Simulation summary

| Compound | Space group | Functional | Volume [Å³ per atom] |
|---|---|---|---|
| rhombohedral NaIn4I5 | R-3m, rhombohedral | PBEsol0 | 39.0 |